Computed values

crystal; symmetry; case; functional; remark; result
Cu3AlIn2O6; C2/m; -; PBEsol; doubtful; direction-averaged hole mass m_h (harmonic mean) 5.069 m₀
GaTeCl; Pnnm; sheet, 1-layer-thick film; PBE+D3(BJ); -; valence band maximum below the vacuum level 6.56 eV
MoSi3C4; P3m1; (11-20) surface, 6.2 Å film; rev-vdW-DF2; -; valence band maximum below the vacuum level 5.06 eV
alpha-trimanganese tetraoxide; -; Cd at the Mn position (site 1 of 2), 1-in-12 replacement; PBEsol; -; "a-axis length 5.702 angstrom; c-axis length 9.504 angstrom; average distance from the impurity site to the 4 nearest atoms 2.143 angstrom; relative change in volume per atom 2.652 %"